First-principles data

TeO3 (space group Pnna), at a temperature of 300 K by r2SCAN → grain-interior phonon thermal conductivity parallel to a at 100 nm grain size 11 W/m·K, b-axis κ_ph within one 100 nm crystallite 9.4 W/m·K, lattice thermal conductivity along the c axis within a single 100 nm grain 8.9 W/m·K
La5Y3O12 (space group I212121), at a temperature of 300 K by r2SCAN → grain-interior phonon thermal conductivity parallel to a at 100 nm grain size 3.1 W/m·K, b-axis κ_ph within one 100 nm crystallite 3.1 W/m·K, lattice thermal conductivity along the c axis within a single 100 nm grain 3.0 W/m·K
SrCuScSe3 (space group Cmcm), at a temperature of 300 K by r2SCAN → grain-interior phonon thermal conductivity parallel to a at 100 nm grain size 2.6 W/m·K, b-axis κ_ph within one 100 nm crystallite 0.93 W/m·K, lattice thermal conductivity along the c axis within a single 100 nm grain 1.4 W/m·K
Sr2ZnS3 (space group Pnma), at a temperature of 300 K by r2SCAN → grain-interior phonon thermal conductivity parallel to a at 100 nm grain size 1.3 W/m·K, b-axis κ_ph within one 100 nm crystallite 2.4 W/m·K, lattice thermal conductivity along the c axis within a single 100 nm grain 1.1 W/m·K
Rb4MnBr6 (space group R-3c), at 300 K by r²SCAN+U+rVV10 → grain-interior phonon thermal conductivity parallel to a at 100 nm grain size 0.36 W/m·K, b-axis κ_ph within one 100 nm crystallite 0.36 W/m·K, lattice thermal conductivity along the c axis within a single 100 nm grain 0.48 W/m·K
InGeIrO6 (space group P-31c), at a temperature of 600 K by r2SCAN → grain-interior phonon thermal conductivity parallel to a at 100 nm grain size 4.7 W/m·K, b-axis κ_ph within one 100 nm crystallite 4.7 W/m·K, lattice thermal conductivity along the c axis within a single 100 nm grain 3.4 W/m·K
La5Mo2O12 (space group P1), at a temperature of 300 K by r²SCAN+U → grain-interior phonon thermal conductivity parallel to a at 100 nm grain size 2.9 W/m·K, b-axis κ_ph within one 100 nm crystallite 3.1 W/m·K, lattice thermal conductivity along the c axis within a single 100 nm grain 2.4 W/m·K
SrZrSi3O9 (space group P-6c2), at a temperature of 300 K by r2SCAN → grain-interior phonon thermal conductivity parallel to a at 100 nm grain size 2.0 W/m·K, b-axis κ_ph within one 100 nm crystallite 2.0 W/m·K, lattice thermal conductivity along the c axis within a single 100 nm grain 3.0 W/m·K
CoTiTeO6 (space group P-31c), at a temperature of 600 K by r²SCAN+U → grain-interior phonon thermal conductivity parallel to a at 100 nm grain size 2.9 W/m·K, b-axis κ_ph within one 100 nm crystallite 2.9 W/m·K, lattice thermal conductivity along the c axis within a single 100 nm grain 2.4 W/m·K
Lu7YO12 (space group I212121), at a temperature of 300 K by r2SCAN → grain-interior phonon thermal conductivity parallel to a at 100 nm grain size 5.0 W/m·K, b-axis κ_ph within one 100 nm crystallite 5.2 W/m·K, lattice thermal conductivity along the c axis within a single 100 nm grain 5.1 W/m·K
α-Li5GaO4, at a temperature of 300 K by r2SCAN → grain-interior phonon thermal conductivity parallel to a at 100 nm grain size 4.3 W/m·K, b-axis κ_ph within one 100 nm crystallite 4.1 W/m·K, lattice thermal conductivity along the c axis within a single 100 nm grain 3.9 W/m·K
La4MnOS6 (space group P63mc), at a temperature of 300 K by r2SCAN → grain-interior phonon thermal conductivity parallel to a at 100 nm grain size 0.50 W/m·K, b-axis κ_ph within one 100 nm crystallite 0.50 W/m·K, lattice thermal conductivity along the c axis within a single 100 nm grain 0.69 W/m·K